First-principles data

r²SCAN gives an H on metal at interstitial H (charge -1) in low-density a-InGaZnO₄ model with ρ = 5.53 g·cm⁻³ (remark: such values missed their lab check, which had only other elements; a learned potential made the glass; some sites include a lasting rearrangement of the glass; most sites probably have a lower form) a size of the quadrupole coupling C_Q of ²H (mean over the 6 sites where it's bonded to 2 In) of 0.042 MHz, a size of the quadrupole coupling C_Q of ²H (mean over the 6 sites where it's bonded to 1 In and 1 Zn) of 0.054 MHz and a size of the quadrupole coupling C_Q of ²H (mean over the 5 sites where it's bonded to 2 Zn) of 0.058 MHz.